Computed values

Within r²SCAN+rVV10, C16H19NO2 (space group P21) is found to have an electron effective mass along [010] of 2.4 mₑ, an effective mass m_n* for electrons 7° away from the a axis of 4.7 mₑ and an effective electron mass at 7° to the ab-plane normal of 24 mₑ.

CaMoO3(SeO3) (space group No. 2) was studied in DFT (r2SCAN), where its 24 component of the elastic stiffness tensor in Voigt notation equals 4.4 GPa, its 25 component of the elastic stiffness tensor in Voigt notation equals -1.7 GPa, its 26 component of the elastic stiffness tensor in Voigt notation equals 0.7 GPa, its 34 component of the elastic stiffness tensor in Voigt notation equals 3.8 GPa, its 35 component of the elastic stiffness tensor in Voigt notation equals -11.5 GPa and its 36 component of the elastic stiffness tensor in Voigt notation equals 2.6 GPa.

LaPtP (space group No. 109) was studied in DFT (r2SCAN), where its La 5d PDOS at E_F (states/eV/La atom) equals 0.59, its La 4f PDOS at E_F (states/eV/La atom) equals 0.066, its Pt 5d PDOS at E_F (states/eV/Pt atom) equals 0.16 and its P 3p PDOS at E_F (states/eV/P atom) equals 0.20.

Within DFT (r2SCAN), ScCu2Ga3 (space group No. 71) is found to have a closest Cu–Cu contact distance of 2.35 Å, a Cu–Ga nearest-neighbor distance of 2.40 Å and a Sc–Cu nearest-neighbor distance of 2.83 Å.